Calculated properties

Formula; Method; Remark; Result; experimental value
tetragonal YSi₂ (103)/Er (0001); r²SCAN+rVV10; -; "work of separation 2.54 J m-2; closest atomic contact across the interface 2.77 Å; work function difference (YSi₂ minus Er) 0.90 eV"; -
CuAu (101)/Pt₂Si (112) stack; r²SCAN+rVV10; -; "work of separation 2.73 J m-2; effective work of adhesion min(W_sep, 2γ_metal) 2.73 J m-2; wetting angle θ 19 deg; separation between the metal and substrate slabs 2.13 Å"; -
Ge (110)/GaAs (110) heterostructure; hybrid DFT (HSE06); this method missed its lab check; Ec(Ge) - Ec(GaAs) -0.03 eV; the interface of Ge with GaAs: conduction band offset = 0.268 eV (GaAs's edge is the higher, 300 K)
t-HfO₂ (001)/Ca₂Si (001); r²SCAN+rVV10; -; "work of separation 1.30 J m-2; closest atomic contact across the interface 2.32 Å; dipole potential step across the interface 1.29 eV"; -
amorphous SiO₂/largely crystalline HfO₂ with a mixed oxide layer of 50% La and 50% Pm; DFT (r2SCAN); a learned potential made the glass; "threshold-voltage change (ΔVTH) -0.675 V; additional thickness 2.777 Å; ΔE per cation vs. crystalline oxide -0.431 eV"; -
C₄₉-TiSi₂/Si (111) metal-semiconductor junction, with Sc segregation; DFT (r2SCAN); -; specific interface energy γi 0.88 J m-2; -
amorphous Ga0.9In0.1O1.5 on Si; DFT (r2SCAN); "a learned potential made the glass; this method failed its lab check"; "dielectric layer mass density 5.225 g/cc; ion-clamped dielectric constant of the insulator 3.548"; -
Pt (100)/PdSe₂ (001); r²SCAN+rVV10; -; "closest atomic contact across the interface 2.36 Å; dipole potential step across the interface 1.09 eV"; -